[r2SCAN+rVV10] Ba2Bi3Sb2 (C2/m): bandgap calculated with spin–orbit coupling (SOC) = 0.00 eV
[DFT (r2SCAN)] Au6Zn8In (R-3, no. 148): bandgap calculated with spin–orbit coupling (SOC) = 0.00 eV
[hybrid DFT (HSE06)] Sr2Sn2Bi (P4/mbm, no. 127): bandgap calculated with spin–orbit coupling (SOC) = 0.00 eV
[r2SCAN+rVV10] Y8Si3AsTe3 (R-3m, no. 166): bandgap calculated with spin–orbit coupling (SOC) = 0.00 eV
[DFT (r2SCAN)] La2PtZn7 (P-4m2): bandgap calculated with spin–orbit coupling (SOC) = 0.00 eV
[DFT (r2SCAN)] LaNiIrSn2 (P4/nmm): bandgap calculated with spin–orbit coupling (SOC) = 0.00 eV
[r2SCAN+U] BiU3O4 (P4/mmm, no. 123): bandgap calculated with spin–orbit coupling (SOC) = 0.00 eV
[DFT (r2SCAN)] Ra2PbSbO6 (Fm-3m, no. 225): bandgap calculated with spin–orbit coupling (SOC) = 0.00 eV
[hybrid DFT (HSE06)] Sc3TaNb2C6 (C2/m): bandgap calculated with spin–orbit coupling (SOC) = 0.00 eV
[DFT (r2SCAN)] Co2NiPt (Pmma, no. 51): bandgap calculated with spin–orbit coupling (SOC) = 0.00 eV
[DFT (r2SCAN)] YPtZn4 (Cmcm): bandgap calculated with spin–orbit coupling (SOC) = 0.00 eV
[DFT (r2SCAN)] Sc12Ni6Au (Im-3): bandgap calculated with spin–orbit coupling (SOC) = 0.00 eV
[DFT (r2SCAN)] MgAgAu2Zn2 (P-3m1, no. 164): bandgap calculated with spin–orbit coupling (SOC) = 0.00 eV
[DFT (r2SCAN)] La3IrAl3Si2 (P-62m): bandgap calculated with spin–orbit coupling (SOC) = 0.00 eV
[hybrid DFT (HSE06)] MgAuAs (P63/mmc, no. 194): bandgap calculated with spin–orbit coupling (SOC) = 0.00 eV
[DFT (r2SCAN)] SrIr3Zn2 (P6/mmm, no. 191): bandgap calculated with spin–orbit coupling (SOC) = 0.00 eV